DFT results

the reactant complex of the gas-phase protolysis Cu(hfac)(vtms) + CH3OH → Cu(CH3O)(vtms) + Hhfac, singlet; Hhfac: hexafluoroacetylacetone (enol), hfac: hexafluoroacetylacetonate, vtms: vinyltrimethylsilane, SiC5H12
functional: PBE0-D3(BJ)//ωB97X-D3(BJ)
remark: not checked against measurements
ΔH(298 K) relative to separated reactants: -27.9 kJ/mol

supported In_2 cluster on SiC(0001) (4H polytype, one terminal H on every top Si site), putative global minimum, unreacted with the surface
functional: rev-vdW-DF2
remark: the same calculation in r2SCAN+rVV10 missed its lab check
energy released per atom when isolated adatoms aggregate into the cluster (positive if exothermic): 0.51 eV
E_(N−1) + E1 − EN (adsorbed clusters and isolated adatom): 1.02 eV
binding energy per atom relative to free atoms (positive = bound): 0.92 eV

(101)-oriented alpha-cristobalite SiO2 with 4.9 Q3 Si-OH surface sites per nm², band of the Zn-C stretch of CH2 bonded to C and Zn (mixed with the bend of OH bonded to Hf and Si; one mode per cell) at the reacting site after the step Hf-O-H* + ZnEt2 → Hf-O-ZnEt* + C2H6 (earlier: HfCl4 binds at O-H and loses Cl as HCl, then H2O replaces the grafted group's Cl with OH, releasing HCl (three times)), cell covering 1.6 square nanometres
functional: PBEsol
remark: not checked against measurements; another conformer than in r2SCAN+rVV10; the product may have lower forms; less sure, as it couples to atoms that were held; rough, from few k-points
total in-plane IR intensity per cell (both components added): 32 km/mol

zinc-blende ZnS (space group F-43m), interstitial P
functional: HSE06
remark: a lower state may be missing; this method missed its lab check on levels
0–0 transition energy for electron capture starting from charge state +1: 1.83 eV
lattice reorganization energy λ (e⁻ capture, initial q = +1): 1.83 eV
mean phonon energy Eph for capture of an electron by the +1 charge state: 19 meV
lower limit on the Huang–Rhys factor for electron capture by a center of charge +1: 98.2
classical barrier for nonradiative electron capture in the +1 charge state: 0.00 eV